Calculations on KBa₂InS₄ (space group Ama2) with r²SCAN+rVV10 yield a net magnetic moment of 0.00 μB per atom. Calculations on LaMnFeP₂ (space group I4̄m2) with r²SCAN yield a net magnetic moment of 0.00 μB per atom. Calculations on OsTeSe (space group Pca21) with r²SCAN yield a net magnetic moment of 0.00 μB per atom. Calculations on Fe2InSn3 (space group Fmm2) with PBE yield a net magnetic moment of 0.00 μB per atom. Calculations on RbAgPd₂F₆ (space group Pmn2₁) with r²SCAN yield a net magnetic moment of 0.00 μB per atom. With r²SCAN, we obtain for CaRhPdP₂ (space group I4̄m2) a net magnetic moment of 0.00 μB per atom. With r²SCAN+rVV10, we obtain for KFeBr4 (space group Pnma) a net magnetic moment of 0.00 μB per atom. Calculations on RbCdAs (space group P63/mmc) with r²SCAN yield a net magnetic moment of 0.00 μB per atom. Calculations on Fe₂V₄O₁₃ (space group P4/m) with r²SCAN yield a net magnetic moment of 0.00 μB per atom. Calculations on Li₄MnOBr₄ (space group P3m1) with r²SCAN yield a net magnetic moment of 0.00 μB per atom. Calculations on CeCo2P2 (space group I4/mmm) with r²SCAN yield a net magnetic moment of 0.00 μB per atom. With r²SCAN+U, we obtain for K₂FeVO₅ (space group C2) a net magnetic moment of 0.00 μB per atom.